Simulation summary

LaPd (Pnma) by r2SCAN -> modulus of elasticity in shear 17.8 GPa, Young's modulus of elasticity 49.5 GPa, Poisson's ratio 0.39, calculated density 7.98 g/cm^3, bulk modulus (K) 71.7 GPa, A$_{U}$ 0.48
tetragonal VW$_{2}$Cr (P4/mmm, no. 123) by r2SCAN -> EFG V$_{zz}$ (V) 1.09 ×10²¹ V/m², V-site field-gradient asymmetry parameter 0.00, magnitude of e²qQ/h at the V site 1.37 MHz, highest NQR transition frequency for V 0.294 MHz, EFG V$_{zz}$ (W) 0.53 ×10²¹ V/m², W-site field-gradient asymmetry parameter 0.00
monoclinic K$_{2}$(OH)Cl (P2$_{1}$/m, no. 11) by r2SCAN -> electron effective mass perpendicular to the bc plane 0.46 mₑ, electron mass parallel to the c-axis 0.49 mₑ, electron mass parallel to the b-axis 0.49 mₑ
tetragonal Ba$_{2}$LaAg$_{2}$TaO$_{8}$ (P4/mmm, no. 123) by r2SCAN -> maximum ρλ over the transport axes 696 ×10⁻¹⁶ Ω m²
rhombohedral AgAu$_{8}$Ga$_{6}$ (R$\bar{3}$, no. 148) by r2SCAN -> maximum ρλ over the transport axes 13.6 ×10⁻¹⁶ Ω m²
triclinic KSbIF$_{3}$ (P$\bar{1}$, no. 2) by r2SCAN -> average QTAIM atomic volume of K 20.8 Å^3, average QTAIM atomic volume of Sb 19.2 Å^3, average QTAIM atomic volume of I 48.8 Å^3, average QTAIM atomic volume of F 15.9 Å^3
orthorhombic W$_{5}$Mo (Cmmm, no. 65) by r2SCAN -> mean atoms-in-molecules (AIM) charge on W -0.03 e, mean atoms-in-molecules (AIM) charge on Mo 0.13 e
PuOs2Si2 (I4/mmm) by r2SCAN -> color coordinate L* 71, CIELAB a* (+ red, − green) 3, CIELAB b* 0.00, CIELAB chroma C* 3
CaMgZnGa2 (I-4m2) by r2SCAN -> average QTAIM atomic volume of Ca 15.0 Å^3, average QTAIM atomic volume of Mg 7.0 Å^3, average QTAIM atomic volume of Zn 22.0 Å^3, average QTAIM atomic volume of Ga 29.1 Å^3
orthorhombic K$_{2}$NaInP$_{2}$ (Ibam, no. 72) by r2SCAN+rVV10 -> average electron effective mass 0.21 mₑ
monoclinic Ra$_{2}$SrPuO$_{6}$ (P2$_{1}$/c, no. 14) by r2SCAN+U -> maximum spin moment within an atomic sphere 2.14 μB, energy of the lowest competing magnetic order relative to the lowest altermagnetic order -1.9 meV per magnetic atom
triclinic SrZnFe(PO$_{4}$)$_{2}$ (P$\bar{1}$, no. 2) by r2SCAN+U -> magnitude of e²qQ/h at the Zn site 16.6 MHz, highest NQR transition frequency for Zn 4.87 MHz, EFG V$_{zz}$ (Fe) 16.9 ×10²¹ V/m², Fe-site field-gradient asymmetry parameter 0.28